Relaxed structures from a DFT study of interstitial H near the interface of Al2O3 on 4H-SiC(0001)

They can include metastable forms and reference structures, such as a clean host or a free molecule. Learned potentials proposed many of the starting structures, and made any amorphous part.

A periodic cell (Al50C75H5O81Si75, net moment 1 μB), relaxed in r2SCAN:
286
Lattice="11.0974 0 0 -0.4268 11.0892 0 0.2194 0.2714 24.2736" pbc="T T T"
C 8.181 0.77 0.136
C 10.324 3.058 0.216
C 7.308 3.715 0.229
C 4.285 4.414 0.181
C 6.501 6.625 0.235
C 3.441 7.482 0.243
C 5.611 9.59 0.214
C 0.055 0.057 0.278
C 5.176 1.478 0.308
C 0.454 8.15 0.266
C 8.71 8.874 0.279
C 2.219 2.301 0.35
C 1.298 5.201 0.391
C 9.462 5.945 0.45
C 2.632 10.359 0.538
Si 6.488 0.235 0.816
Si 8.607 2.492 0.799
Si 5.6 3.229 0.844
Si 4.745 6.162 0.758
Si 6.908 8.366 0.81
Si 3.486 1.002 0.944
Si 0.465 1.809 0.862
Si 7.732 5.412 0.92
Si 1.732 6.973 0.889
Si 3.947 9.15 0.943
Si 0.898 9.865 0.886
Si 9.011 10.656 0.871
Si 2.642 4.01 1.004
Si 9.926 7.657 1.032
Si 10.712 4.704 1.067
C 6.468 0.267 2.737
C 8.601 2.492 2.735
C 4.739 6.195 2.709
C 6.917 8.401 2.733
C 3.472 1.037 2.821
C 0.491 1.771 2.769
C 5.601 3.236 2.755
C 7.733 5.438 2.804
C 1.762 6.935 2.792
C 3.915 9.146 2.821
C 0.894 9.892 2.798
C 9.015 10.631 2.77
C 2.619 3.994 2.852
C 10.72 4.709 2.896
C 9.884 7.67 2.874
Si 1.759 0.527 3.414
Si 9.87 1.271 3.396
Si 6.891 1.997 3.372
Si 3.911 2.753 3.438
Si 8.998 4.202 3.444
Si 6.017 4.961 3.392
Si 3.054 5.726 3.425
Si 8.163 7.168 3.429
Si 5.197 7.906 3.387
Si 2.19 8.665 3.422
Si 10.295 9.411 3.44
Si 7.312 10.131 3.391
Si 4.338 10.879 3.414
Si 0.913 3.476 3.463
Si 0.069 6.445 3.476
C 1.758 0.53 5.312
C 9.869 1.274 5.302
C 6.882 2.003 5.285
C 3.902 2.752 5.325
C 0.912 3.482 5.342
C 9.007 4.218 5.331
C 6.02 4.968 5.296
C 3.048 5.715 5.321
C 8.159 7.181 5.32
C 5.184 7.914 5.296
C 2.188 8.661 5.319
C 10.294 9.411 5.327
C 7.307 10.133 5.295
C 4.324 10.881 5.308
C 0.061 6.444 5.352
Si 6.456 0.278 5.922
Si 3.468 1.022 5.931
Si 0.48 1.756 5.943
Si 8.58 2.495 5.936
Si 5.612 3.243 5.927
Si 2.622 3.985 5.945
Si 7.727 5.458 5.937
Si 4.754 6.2 5.94
Si 9.867 7.683 5.944
Si 6.88 8.413 5.938
Si 3.901 9.152 5.931
Si 0.909 9.894 5.94
Si 9.009 10.639 5.931
Si 10.721 4.714 5.955
Si 1.768 6.939 5.956
C 6.446 0.278 7.812
C 3.465 1.026 7.818
C 0.48 1.758 7.83
C 8.573 2.501 7.828
C 5.612 3.251 7.819
C 2.617 3.984 7.833
C 10.718 4.717 7.839
C 7.735 5.468 7.822
C 4.751 6.204 7.832
C 1.762 6.933 7.841
C 9.865 7.688 7.822
C 6.873 8.418 7.828
C 3.892 9.157 7.83
C 0.91 9.888 7.828
C 9.006 10.643 7.818
Si 8.139 0.772 8.45
Si 5.176 1.523 8.435
Si 10.284 2.985 8.449
Si 10.723 11.117 8.444
Si 2.192 2.258 8.454
Si 7.312 3.761 8.467
Si 4.328 4.478 8.452
Si 1.332 5.207 8.467
Si 9.439 5.969 8.458
Si 6.461 6.691 8.474
Si 3.467 7.432 8.466
Si 0.475 8.161 8.462
Si 8.578 8.916 8.455
Si 5.597 9.645 8.473
Si 2.611 10.396 8.46
C 8.114 0.771 10.348
C 5.173 1.539 10.309
C 10.268 2.976 10.334
C 4.324 4.474 10.349
C 9.453 5.99 10.332
C 8.57 8.927 10.336
C 10.723 11.106 10.33
C 2.194 2.267 10.367
C 7.317 3.787 10.387
C 1.328 5.193 10.371
C 6.464 6.689 10.367
C 3.454 7.428 10.367
C 0.48 8.151 10.359
C 5.581 9.64 10.383
C 2.607 10.411 10.369
Si 0.472 1.75 10.914
Si 8.549 2.493 10.905
Si 5.615 3.255 10.934
Si 8.992 10.647 10.919
Si 6.4 0.283 10.991
Si 3.484 1.054 10.966
Si 2.62 3.99 10.956
Si 10.692 4.719 10.953
Si 4.758 6.204 10.964
Si 1.748 6.906 10.973
Si 9.855 7.712 10.976
Si 6.87 8.411 11.017
Si 3.871 9.149 10.969
Si 0.901 9.873 10.957
Si 7.786 5.529 11.055
H 0.5 1.703 12.391
O 10.593 4.681 12.538
H 4.717 6.175 12.457
O 6.168 0.336 12.622
O 3.623 1.146 12.648
O 8.421 2.444 12.569
O 5.593 3.191 12.61
O 2.76 4.011 12.639
O 1.824 6.862 12.641
O 9.744 7.896 12.632
O 6.906 8.276 12.619
O 3.733 9.239 12.624
O 0.87 9.684 12.606
O 9.067 10.741 12.556
O 8.019 5.69 12.698
Al 4.232 10.817 13.471
Al 3.987 2.9 13.577
Al 8.122 7.445 13.58
Al 9.557 1.081 13.741
Al 9.332 4.161 13.651
Al 1.995 8.496 13.677
Al 10.175 9.459 13.686
Al 6.893 2.387 13.754
Al 2.542 5.448 13.915
O 10.304 2.664 14.133
O 10.489 11.16 14.402
O 7.95 1.057 14.603
O 7.717 3.796 14.594
O 8.703 8.934 14.619
O 2.694 10.167 14.596
O 5.127 1.966 14.661
O 3.913 4.413 14.734
O 2.867 7.112 14.728
O 0.455 8.756 14.78
O 2.042 1.74 14.865
Al 1.101 11.111 14.862
Al 0.694 2.849 15.034
O 1.246 4.597 14.951
O 9.732 5.288 15.045
O 5.141 10.437 15.107
O 7.593 6.873 15.297
Al 7.895 5.162 15.724
Al 6.642 11.201 15.733
Al 0.119 5.544 15.954
Al 3.81 9.638 16.057
Al 8.148 8.442 16.22
Al 4.701 1.423 16.27
Al 4.412 4.432 16.42
Al 2.83 7.195 16.481
O 10.946 2.423 16.609
O 0.967 6.921 16.646
Al 0.37 8.656 16.606
O 0.578 10.704 16.601
O 6.204 4.413 16.746
O 4.524 8.014 16.814
O 6.365 1.366 16.911
O 2.314 8.913 16.857
O 7.337 10.048 16.866
O 3.451 11.146 17.003
O 4.037 2.819 17.166
O 9.685 8.523 17.164
O 8.836 5.086 17.301
O 3.232 5.574 17.264
Al 0.21 0.972 17.533
O 0.288 4.757 17.616
Al 6.803 2.967 17.689
Al 9.987 3.598 17.69
O 7.274 7.524 17.852
Al 1.916 10.495 17.851
O 8.487 2.632 18.006
Al 5.539 7.801 18.242
O 1.817 1.152 18.333
Al 1.828 5.247 18.386
Al 8.644 6.464 18.36
O 9.615 11.251 18.514
Al 3.229 2.175 18.606
O 0.587 9.084 18.586
Al 6.994 10.472 18.585
O 5.492 9.547 18.853
Al 9.943 9.179 18.979
O 10.543 2.7 19.186
O 2.309 3.633 19.174
H 7.716 8.462 19.188
Al 9.112 1.523 19.381
O 6.144 3.491 19.352
O 9.745 7.321 19.437
O 2.614 10.1 19.393
O 7.356 0.867 19.538
O 4.55 1.217 19.503
O 8.07 9.315 19.543
O 5.33 6.498 19.556
O 1.671 6.499 19.678
O 8.118 5.509 19.761
Al 1.79 8.436 19.815
Al 4.252 10.47 19.758
Al 6.441 5.144 19.965
Al 0.896 2.986 20.063
Al 5.842 2.111 20.485
O 3.453 8.257 20.507
O 10.13 9.831 20.809
Al 9.387 6.282 20.931
O 1.344 1.558 20.976
Al 4.379 6.988 21.134
O 9.566 1.245 21.168
O 0.601 4.292 21.163
Al 1.472 5.874 21.438
Al 11.126 0.364 21.464
O 4.371 2.713 21.527
O 1.326 8.839 21.522
Al 8.592 9.199 21.518
O 4.626 10.349 21.469
O 3.373 5.558 21.628
O 8.237 7.429 21.666
O 7.147 2.337 21.81
O 6.435 5.154 21.794
O 10.931 6.784 21.773
Al 2.893 1.587 21.947
O 5.736 7.889 21.893
O 9.193 4.697 22.03
Al 2.957 9.452 22.039
O 7.335 10.351 21.998
Al 8.263 0.966 22.392
O 2.46 11.075 22.426
Al 7.62 3.947 22.541
Al 5.785 9.602 22.527
Al 3.904 4.131 22.623
Al 6.881 6.781 22.584
Al 10.81 4.253 22.743
Al 0.056 8.374 22.654
O 11.246 0.328 23.134
O 3.509 8.081 23.084
O 9.443 9.044 23.129
O 2.587 2.866 23.154
O 1.215 5.283 23.231
H 5.361 1.733 23.487
H 9.719 6.276 23.636

A periodic cell (Al50C75H5O81Si75, charge -1), relaxed in r2SCAN:
286
Lattice="11.0974 0 0 -0.4268 11.0892 0 0.2194 0.2714 24.2736" pbc="T T T"
C 8.185 0.792 0.131
C 10.322 3.057 0.227
C 7.316 3.728 0.213
C 4.268 4.402 0.18
C 6.488 6.653 0.211
C 3.433 7.501 0.24
C 0.431 8.192 0.185
C 5.588 9.637 0.17
C 0.05 0.068 0.288
C 5.173 1.501 0.31
C 8.667 8.895 0.255
C 2.581 10.461 0.285
C 2.207 2.314 0.364
C 1.283 5.213 0.362
C 9.457 5.962 0.415
Si 4.745 6.168 0.712
Si 6.488 0.259 0.799
Si 8.603 2.511 0.797
Si 5.604 3.255 0.829
Si 1.7 6.998 0.833
Si 6.883 8.383 0.77
Si 0.454 1.818 0.875
Si 7.722 5.445 0.875
Si 3.927 9.195 0.877
Si 0.868 9.876 0.871
Si 8.994 10.664 0.852
Si 3.488 1.058 0.973
Si 2.633 4.032 0.989
Si 10.698 4.724 1.04
Si 9.908 7.681 0.97
C 6.468 0.288 2.724
C 8.598 2.51 2.731
C 5.601 3.255 2.744
C 4.729 6.212 2.684
C 6.9 8.429 2.704
C 3.47 1.046 2.82
C 0.488 1.786 2.773
C 2.61 4.009 2.84
C 7.728 5.46 2.776
C 1.749 6.954 2.753
C 9.879 7.692 2.831
C 3.888 9.19 2.759
C 0.909 9.91 2.768
C 9.018 10.652 2.754
C 10.713 4.727 2.875
Si 5.182 7.93 3.339
Si 1.754 0.543 3.408
Si 9.866 1.288 3.388
Si 6.889 2.019 3.361
Si 3.911 2.778 3.424
Si 8.99 4.226 3.423
Si 6.013 4.987 3.369
Si 3.046 5.746 3.395
Si 0.059 6.465 3.444
Si 8.154 7.191 3.391
Si 2.185 8.676 3.393
Si 10.295 9.425 3.408
Si 7.311 10.148 3.369
Si 4.342 10.896 3.399
Si 0.906 3.497 3.45
C 1.759 0.543 5.3
C 9.869 1.289 5.292
C 6.881 2.019 5.273
C 3.901 2.766 5.31
C 0.91 3.497 5.329
C 9.005 4.235 5.314
C 6.018 4.987 5.277
C 3.043 5.731 5.297
C 0.058 6.461 5.326
C 8.157 7.2 5.29
C 5.176 7.937 5.26
C 2.189 8.675 5.293
C 10.298 9.426 5.299
C 7.309 10.151 5.275
C 4.326 10.894 5.291
Si 6.459 0.293 5.907
Si 3.47 1.036 5.917
Si 0.48 1.771 5.93
Si 8.579 2.512 5.921
Si 5.612 3.261 5.911
Si 2.62 4.002 5.928
Si 10.719 4.731 5.937
Si 7.726 5.476 5.915
Si 4.75 6.219 5.913
Si 1.765 6.953 5.934
Si 9.866 7.698 5.919
Si 6.877 8.43 5.909
Si 3.899 9.166 5.911
Si 0.91 9.905 5.923
Si 9.012 10.652 5.912
C 6.449 0.29 7.795
C 3.469 1.038 7.803
C 0.485 1.769 7.816
C 8.576 2.513 7.812
C 5.615 3.264 7.802
C 2.621 3.997 7.817
C 10.722 4.73 7.822
C 7.738 5.482 7.801
C 4.752 6.219 7.809
C 1.764 6.945 7.822
C 9.868 7.701 7.799
C 6.875 8.43 7.802
C 3.894 9.169 7.811
C 0.913 9.898 7.81
C 9.011 10.653 7.8
Si 8.144 0.783 8.435
Si 5.181 1.535 8.421
Si 2.197 2.271 8.442
Si 10.288 2.996 8.434
Si 4.332 4.491 8.437
Si 9.442 5.982 8.439
Si 0.478 8.171 8.447
Si 8.581 8.926 8.435
Si 2.615 10.406 8.447
Si 10.728 11.126 8.432
Si 7.315 3.772 8.452
Si 1.335 5.22 8.454
Si 6.462 6.704 8.452
Si 3.47 7.445 8.451
Si 5.6 9.657 8.455
C 8.123 0.777 10.331
C 5.181 1.547 10.294
C 10.275 2.982 10.316
C 4.332 4.484 10.335
C 9.46 5.998 10.311
C 6.47 6.699 10.341
C 0.487 8.158 10.343
C 8.577 8.933 10.315
C 10.732 11.112 10.317
C 2.203 2.276 10.353
C 7.324 3.793 10.37
C 1.334 5.203 10.36
C 3.46 7.44 10.353
C 5.59 9.65 10.363
C 2.614 10.418 10.353
Si 0.48 1.758 10.901
Si 8.556 2.498 10.895
Si 5.623 3.262 10.927
Si 2.628 3.999 10.949
Si 10.695 4.725 10.937
Si 4.767 6.215 10.947
Si 9 10.652 10.91
Si 6.408 0.29 10.979
Si 3.493 1.06 10.955
Si 7.791 5.537 11.033
Si 1.756 6.917 10.97
Si 9.861 7.719 10.963
Si 6.878 8.418 10.998
Si 3.882 9.162 10.961
Si 0.912 9.876 10.951
H 0.511 1.712 12.375
H 4.736 6.188 12.439
O 10.592 4.673 12.519
O 9.074 10.736 12.544
O 6.184 0.343 12.609
O 3.634 1.148 12.63
O 8.431 2.436 12.555
O 5.604 3.189 12.598
O 2.774 4.015 12.63
O 1.84 6.872 12.635
O 9.752 7.898 12.616
O 6.918 8.283 12.597
O 3.763 9.256 12.613
O 0.894 9.676 12.594
O 8.014 5.697 12.665
Al 4.255 10.829 13.488
Al 3.996 2.89 13.571
Al 8.122 7.433 13.566
Al 9.573 1.059 13.747
Al 9.357 4.133 13.652
Al 2.012 8.497 13.689
Al 10.176 9.441 13.701
Al 6.908 2.363 13.751
Al 2.56 5.437 13.934
O 10.329 2.64 14.116
O 10.503 11.14 14.393
O 7.968 1.03 14.6
O 5.136 1.93 14.628
O 7.743 3.776 14.58
O 8.704 8.912 14.623
O 2.723 10.161 14.598
O 3.941 4.399 14.725
O 2.89 7.101 14.733
O 2.055 1.723 14.842
O 0.472 8.767 14.781
O 1.264 4.577 14.949
Al 1.112 11.092 14.883
Al 0.71 2.829 15.038
O 9.765 5.261 15.024
O 5.173 10.44 15.131
O 7.61 6.827 15.232
Al 7.932 5.143 15.727
Al 6.696 11.18 15.778
Al 0.131 5.515 15.975
Al 3.844 9.616 16.084
Al 8.138 8.385 16.234
Al 4.753 1.396 16.255
Al 4.455 4.417 16.414
Al 2.849 7.178 16.499
O 10.969 2.401 16.604
O 0.981 6.904 16.623
Al 0.371 8.629 16.616
O 0.593 10.718 16.616
O 6.251 4.389 16.739
O 2.311 8.903 16.837
O 6.416 1.395 16.88
O 4.529 8.005 16.87
O 7.381 10.021 16.896
O 3.483 11.135 17.012
O 4.061 2.796 17.122
O 9.701 8.451 17.153
O 8.91 5.08 17.288
O 3.259 5.541 17.257
Al 0.242 0.987 17.595
O 0.358 4.712 17.621
Al 6.865 2.955 17.699
Al 10.052 3.581 17.732
O 7.278 7.442 17.72
Al 1.925 10.46 17.852
O 8.551 2.639 18.08
Al 5.618 7.767 18.289
O 1.873 1.12 18.376
Al 1.886 5.186 18.412
Al 8.65 6.484 18.355
O 9.668 11.21 18.541
Al 3.301 2.146 18.578
O 0.583 9.082 18.613
Al 7.126 10.313 18.683
O 5.54 9.512 18.877
Al 9.897 9.071 19.004
O 10.688 2.568 19.163
O 2.384 3.571 19.192
O 6.169 3.46 19.335
O 2.711 10 19.335
O 4.62 1.217 19.45
Al 9.163 1.456 19.39
O 9.816 7.244 19.43
O 7.392 0.821 19.526
O 1.662 6.469 19.644
O 5.376 6.479 19.604
O 8.171 9.284 19.608
O 8.165 5.473 19.723
Al 4.314 10.501 19.661
Al 1.8 8.415 19.828
Al 6.49 5.12 19.951
Al 1.032 2.817 20.102
Al 5.935 2.069 20.462
O 3.393 8.14 20.628
Al 9.408 6.264 20.931
O 1.545 1.348 21.036
O 10.169 9.673 20.954
O 9.675 1.202 21.179
O 0.659 4.153 21.163
Al 4.419 6.951 21.313
Al 1.475 5.795 21.39
Al 8.446 9.126 21.415
O 4.487 10.453 21.433
O 3.276 5.424 21.541
O 1.357 9.138 21.502
Al 10.747 11.321 21.471
O 4.437 2.572 21.596
O 6.57 5.04 21.728
O 11.024 6.848 21.716
O 8.245 7.33 21.729
O 5.876 8.175 21.71
O 7.239 2.321 21.788
O 9.294 4.656 22.011
Al 3.027 9.374 22.014
O 7.329 10.449 21.962
Al 3.021 1.446 22.114
Al 8.333 0.982 22.382
Al 7.706 3.943 22.514
Al 6.701 6.802 22.511
Al -0.024 8.525 22.494
Al 5.789 9.748 22.457
Al 3.92 4.109 22.585
H 5.06 6.291 22.644
Al 10.86 4.16 22.728
O 2.735 10.969 23.044
O 0.336 0.334 23.135
O 3.538 8.065 23.082
O 9.344 9.112 23.113
O 2.601 2.812 23.165
O 1.195 5.238 23.215
H 5.371 1.773 23.489
H 9.722 6.279 23.601

A periodic cell (Al50C75H5O81Si75, charge -1), relaxed in r2SCAN:
286
Lattice="11.0974 0 0 -0.4268 11.0892 0 0.2194 0.2714 24.2736" pbc="T T T"
C 5.593 9.6 0.122
C 8.195 0.826 0.169
C 10.321 3.071 0.239
C 7.315 3.741 0.23
C 4.276 4.421 0.163
C 0.404 8.201 0.21
C 0.05 0.074 0.292
C 5.175 1.503 0.308
C 6.494 6.63 0.263
C 3.378 7.498 0.279
C 8.652 8.902 0.264
C 2.586 10.461 0.277
C 2.211 2.321 0.371
C 1.282 5.227 0.38
C 9.453 5.969 0.441
Si 4.725 6.186 0.731
Si 6.489 0.241 0.771
Si 8.605 2.525 0.825
Si 5.605 3.259 0.836
Si 6.877 8.385 0.785
Si 0.454 1.825 0.878
Si 7.728 5.441 0.923
Si 1.673 7.012 0.878
Si 3.931 9.189 0.859
Si 0.866 9.878 0.875
Si 8.992 10.672 0.858
Si 3.49 1.055 0.974
Si 2.632 4.046 0.989
Si 9.893 7.697 0.989
Si 10.698 4.735 1.059
C 6.463 0.283 2.714
C 5.595 3.259 2.748
C 4.72 6.216 2.696
C 6.894 8.429 2.719
C 3.468 1.046 2.822
C 0.486 1.79 2.778
C 8.596 2.52 2.75
C 2.61 4.013 2.841
C 7.728 5.459 2.809
C 1.727 6.954 2.789
C 3.886 9.19 2.755
C 0.907 9.915 2.775
C 9.016 10.655 2.763
C 10.709 4.731 2.892
C 9.868 7.696 2.851
Si 5.175 7.936 3.348
Si 1.752 0.545 3.412
Si 9.863 1.291 3.396
Si 6.884 2.015 3.36
Si 3.906 2.778 3.427
Si 8.99 4.228 3.448
Si 6.006 4.989 3.381
Si 3.035 5.751 3.408
Si 8.148 7.197 3.41
Si 2.182 8.68 3.399
Si 10.292 9.429 3.417
Si 7.307 10.15 3.373
Si 4.34 10.894 3.397
Si 0.904 3.501 3.457
Si 0.046 6.47 3.469
C 1.756 0.547 5.305
C 9.867 1.292 5.3
C 6.876 2.021 5.276
C 3.897 2.769 5.314
C 0.907 3.501 5.336
C 9.003 4.238 5.333
C 6.013 4.988 5.288
C 3.038 5.733 5.308
C 0.049 6.463 5.346
C 8.151 7.203 5.307
C 5.17 7.939 5.269
C 2.186 8.679 5.301
C 10.295 9.43 5.309
C 7.305 10.154 5.281
C 4.323 10.896 5.294
Si 6.455 0.295 5.911
Si 3.467 1.038 5.92
Si 0.477 1.774 5.936
Si 8.575 2.513 5.929
Si 5.608 3.262 5.917
Si 2.617 4.004 5.936
Si 7.721 5.48 5.927
Si 4.745 6.222 5.922
Si 1.76 6.957 5.942
Si 9.86 7.703 5.932
Si 6.871 8.434 5.917
Si 3.895 9.17 5.917
Si 0.907 9.909 5.928
Si 9.008 10.655 5.919
Si 10.716 4.734 5.95
C 6.446 0.293 7.801
C 3.466 1.041 7.808
C 0.482 1.773 7.822
C 8.572 2.515 7.82
C 5.611 3.267 7.808
C 2.618 4 7.824
C 10.719 4.732 7.833
C 7.733 5.484 7.812
C 4.749 6.221 7.817
C 1.761 6.948 7.829
C 9.863 7.705 7.81
C 6.87 8.434 7.811
C 3.89 9.172 7.817
C 0.91 9.902 7.816
C 9.007 10.656 7.807
Si 8.14 0.786 8.441
Si 5.178 1.538 8.426
Si 2.194 2.273 8.447
Si 10.284 2.998 8.441
Si 4.329 4.494 8.443
Si 9.439 5.984 8.447
Si 8.576 8.93 8.443
Si 10.724 11.129 8.436
Si 7.311 3.775 8.459
Si 1.333 5.222 8.461
Si 6.459 6.707 8.46
Si 3.466 7.448 8.456
Si 0.475 8.175 8.452
Si 5.596 9.66 8.46
Si 2.612 10.41 8.45
C 8.119 0.781 10.338
C 5.177 1.55 10.299
C 10.272 2.986 10.323
C 4.329 4.487 10.341
C 9.457 6.001 10.319
C 6.466 6.702 10.35
C 0.484 8.161 10.347
C 8.573 8.938 10.322
C 10.728 11.115 10.321
C 2.2 2.279 10.36
C 7.32 3.796 10.376
C 1.332 5.205 10.367
C 3.457 7.442 10.356
C 5.586 9.653 10.368
C 2.611 10.421 10.357
Si 0.477 1.76 10.906
Si 8.553 2.503 10.901
Si 5.619 3.265 10.934
Si 10.693 4.728 10.943
Si 8.997 10.656 10.914
Si 6.405 0.293 10.982
Si 3.49 1.062 10.96
Si 2.626 4.002 10.954
Si 7.788 5.539 11.039
Si 4.763 6.218 10.953
Si 1.753 6.92 10.971
Si 9.859 7.722 10.965
Si 6.875 8.422 11.004
Si 3.878 9.163 10.961
Si 0.908 9.881 10.952
H 0.508 1.713 12.381
H 4.729 6.19 12.445
O 10.592 4.678 12.527
O 9.076 10.743 12.548
O 6.181 0.343 12.611
O 3.633 1.147 12.636
O 8.43 2.451 12.56
O 5.599 3.191 12.606
O 2.774 4.017 12.635
O 1.836 6.875 12.635
O 9.753 7.9 12.618
O 6.916 8.287 12.603
O 3.757 9.251 12.614
O 0.89 9.684 12.595
O 8.014 5.699 12.672
Al 4.254 10.825 13.483
Al 3.989 2.887 13.582
Al 8.125 7.44 13.566
Al 9.576 1.065 13.749
Al 9.353 4.138 13.655
Al 2.012 8.497 13.682
Al 10.183 9.448 13.696
Al 6.906 2.377 13.756
Al 2.563 5.438 13.932
O 10.328 2.646 14.123
O 10.509 11.148 14.393
O 7.968 1.041 14.596
O 5.138 1.94 14.642
O 7.74 3.785 14.591
O 8.711 8.921 14.616
O 2.723 10.165 14.592
O 3.936 4.397 14.738
O 2.89 7.099 14.728
O 2.063 1.736 14.836
O 0.475 8.765 14.773
O 1.265 4.585 14.944
Al 1.12 11.103 14.871
Al 0.714 2.839 15.036
O 9.765 5.26 15.036
O 5.174 10.436 15.116
O 7.62 6.835 15.235
Al 7.94 5.153 15.732
Al 6.691 11.182 15.758
Al 0.138 5.523 15.97
Al 3.843 9.617 16.065
Al 8.159 8.397 16.227
Al 4.754 1.403 16.266
Al 4.451 4.413 16.426
Al 2.845 7.175 16.492
O 10.986 2.413 16.608
O 0.984 6.912 16.621
Al 0.378 8.636 16.604
O 0.611 10.72 16.606
O 6.246 4.392 16.753
O 4.536 7.998 16.828
O 2.32 8.902 16.832
O 6.42 1.389 16.885
O 7.382 10.028 16.872
O 3.49 11.132 17.002
O 9.717 8.466 17.142
O 4.069 2.795 17.153
O 8.903 5.083 17.303
O 3.256 5.543 17.269
Al 0.268 0.991 17.576
O 0.36 4.723 17.612
Al 6.868 2.955 17.7
Al 10.057 3.591 17.733
O 7.293 7.443 17.712
Al 1.943 10.461 17.843
O 8.554 2.646 18.076
Al 5.636 7.787 18.219
O 1.889 1.114 18.373
Al 1.88 5.171 18.42
Al 8.641 6.476 18.37
O 9.7 11.268 18.545
Al 3.31 2.136 18.611
O 0.582 9.084 18.608
Al 7.119 10.349 18.65
O 5.539 9.515 18.829
Al 9.908 9.075 18.996
O 10.68 2.637 19.186
O 2.386 3.566 19.216
O 6.165 3.456 19.349
O 2.719 9.98 19.323
Al 9.186 1.488 19.402
O 9.813 7.242 19.427
O 7.388 0.848 19.532
O 4.629 1.181 19.479
O 5.365 6.461 19.531
O 8.216 9.35 19.521
O 1.668 6.429 19.675
Al 4.317 10.462 19.679
O 8.144 5.481 19.756
Al 1.764 8.437 19.838
Al 6.483 5.107 19.963
Al 1.021 2.835 20.133
Al 5.981 2.031 20.456
O 3.333 8.085 20.621
Al 9.426 6.287 20.941
O 1.541 1.352 21.037
O 10.129 9.679 20.968
Al 4.349 6.806 21.057
H 6.683 8.841 21.079
O 9.706 1.268 21.19
O 0.667 4.173 21.197
Al 1.486 5.813 21.437
Al 8.323 9.197 21.372
O 4.514 10.268 21.43
O 1.335 9.174 21.491
Al 10.736 11.318 21.471
O 4.454 2.527 21.606
O 3.367 5.384 21.565
O 11.027 6.862 21.727
O 8.24 7.32 21.732
O 7.261 2.391 21.783
O 6.441 5.089 21.785
O 9.266 4.686 22.027
Al 3.01 1.421 22.117
Al 3.02 9.301 22.054
O 7.367 10.614 22.068
O 5.41 7.604 22.178
Al 5.901 9.562 22.335
Al 8.381 1.09 22.433
Al 7.675 3.979 22.535
Al -0.061 8.56 22.499
Al 3.951 4.035 22.607
Al 6.827 6.739 22.599
Al 10.844 4.188 22.747
O 2.759 10.955 23.031
O 0.339 0.317 23.137
O 9.301 9.092 23.121
O 2.611 2.799 23.166
O 1.21 5.252 23.229
O 3.2 7.979 23.177
H 5.366 1.766 23.488
H 9.71 6.29 23.626
